Computed values

monoclinic Co3Ni3Cu (#10) | DFT (r2SCAN) (remark: the magnetic order is undecided) | magnetization M 1.12 μB/atom